r2SCAN ΔSCF run on α-quartz SiO2, defect pair of tin replacing silicon and an interstitial copper atom, charge +1, atom: Cu with 2 O at 1.89 to 1.92 Å, part of the defect (remark: such values missed their lab check, which had only other elements) finished: Cu 2p core-level binding energy shift relative to interstitial Cu in charge state +1 = -0.12 eV, initial-state contribution to the Cu 2p core-level shift relative to interstitial Cu in charge state +1 = 0.03 eV, final-state contribution to the Cu 2p core-level shift relative to interstitial Cu in charge state +1 = -0.15 eV
r2SCAN ΔSCF run on Cu2O (Pn-3m), defect pair of nitrogen replacing oxygen and an interstitial hydrogen atom, charge 0, atom: Cu with 1 N at 1.87 Å and 1 O at 1.88 Å, 1.9 Å from the defect (remark: such values missed their lab check, which had only other elements) finished: Cu 2p core-level shift relative to the perfect crystal = 0.14 eV, Cu 2p BE shift due to initial-state effects, relative to the perfect lattice = 0.13 eV, final-state contribution to the Cu 2p core-level shift relative to the perfect crystal = 0.01 eV
HSE06 ΔSCF on r2SCAN geometries run on c-Si, defect pair of an aluminum substitutional and an interstitial copper atom, charge 0, atom: Cu with 1 Al at 2.37 Å and 9 Si at 2.48 to 2.85 Å, part of the defect (remark: such values missed their lab check, which had only other elements; one k-point can split like atoms by about 0.3 eV) finished: Cu 2p core-level binding energy shift relative to interstitial Cu in charge state +1 = -0.57 eV
PBEsol ΔSCF on r2SCAN geometries run on monoclinic HfO2 (P21/c), interstitial Cu, charge -1, atom: Cu with 4 O at 1.95 to 2.38 Å and 5 Hf at 2.54 to 2.81 Å, part of the defect (remark: such values missed their lab check, which had only other elements) finished: ΔEB(Cu 2p) relative to Cu_Hf (q = -3) = 2.29 eV